Computed values

Li2BaCrO4 (space group I-42m, #121), spins 90° spiral
functional: LDA
net spin moment: 0.00 Bohr magnetons per atom

CsTiSe2 (space group C2/c, #15), -3% biaxial strain in the (100) plane, other dimensions held
functional: WC
largest local spin magnetic moment μ_spin: 1.033 μ_B

Sc2Co3Ir3B4 (space group P6/mmm, #191), +1.12% shear strain between [1-100] and [0001]
functional: r2SCAN
net spin moment: 0.15 Bohr magnetons per atom

C18H10S4 (space group P-1, #2)
functional: rVV10
remark: doubtful: the cell isn't fully relaxed
average volume per atom: 11.8 Å3/atom